Calculated properties

ScCrC2 [P63/mmc], (11-20) surface, 6.5 Å film; DFT (PBE) (remark: doubtful); mean nearest-neighbour distance 1.841 Å; separation of the film's two opposite outermost atomic planes 4.836 Å; min. internuclear distance 1.451 Å